DFT results

Formula & Symmetry & Case & Method & Remark & Result \\
\hline
initially bare Si(100), with buckled dimers (p(2×2)), then modified (added HCl: 3.4 per nm²) & - & recoil ejection of H from the surface, kick along the outward normal to the H atom, which has 1 H-Si bond to the surface and lies 0.52 Å below the highest atom, 1.18 nm² cell at 0 K & r2SCAN molecular dynamics & this method missed its lab check on differences between elements' cohesive energies; from the kinematics of one elastic head-on hit from behind, so not a sputtering threshold & minimum incident He ion energy to reach the recoil threshold 5.64 eV; minimum incident Ne ion energy to reach the recoil threshold 20.0 eV; minimum incident Ar ion energy to reach the recoil threshold 37.8 eV; minimum incident Kr ion energy to reach the recoil threshold 77.2 eV; minimum incident Xe ion energy to reach the recoil threshold 120 eV; threshold incident electron energy E$_{th}$ for knock-on ejection 1.66 keV \\
wurtzite GaN & P63mc & Mg on Ga's site next to interstitial F, charge 0, Cs symmetry, local vibrational mode: the highest of 6, mainly a stretch of N-F & r²SCAN & - & change in harmonic vibrational wavenumber when magnesium-26 replaces magnesium-24 in the defect center -0.7 cm⁻¹; harmonic ¹⁴N → ¹⁵N isotope shift for an N atom 1.50 Å from the defect F atom -9.6 cm⁻¹ \\